First-principles data

DFT (r2SCAN) predicts that orthorhombic WCu (Pmmn) has an atomic volume of 14.0 Å3/atom.
DFT-LDA gives cubic Ti6RhNi (Pm-3) an atomic volume of 14.4 Å3/atom.
DFT (r2SCAN) predicts that monoclinic Zn2Y2Cu2As3P (Cm) ((001) biaxial strain, ε = +1%) has an atomic volume of 19.2 Å3/atom.
optPBE-vdW gives hexagonal Sc2SbTe (P-6m2) an atomic volume of 26.3 Å3/atom.
HSE06+D3(BJ) gives orthorhombic InSbS3 (Cmc2_1) ([010] axis strained uniaxially by -2.4%) an atomic volume of 22.1 Å3/atom.
r²SCAN+rVV10 predicts that AgNi2VS4 (P-42m) (+2.4% uniaxial strain along [110]) has an atomic volume of 20.2 Å3/atom.
AM05 predicts that orthorhombic Ba2HfTiRh2Sb4 (C222) has an atomic volume of 25.7 Å3/atom.
DFT (r2SCAN) gives rhombohedral MgCN2 (R-3m) ([0001] axis strained uniaxially by -0.5%) an atomic volume of 10.8 Å3/atom.